{"formula": "GeTaVS6", "case": "freestanding sheet", "xc": "LDA", "calculated E_g^dir [eV]": 0.371}
{"formula": "Sn3Fe13", "sg": "Pm-3m, cubic", "case": "at 5 GPa", "xc": "PBEsol", "a-axis length [angstrom]": 5.799, "ρ_calc [g/cm³]": 9.215, "mean NN distance [angstrom]": 2.446, "smallest first-neighbour distance of tin [angstrom]": 2.558, "distance from Sn to its farthest first-shell neighbor [angstrom]": 2.558, "volume change [%]": -2.779}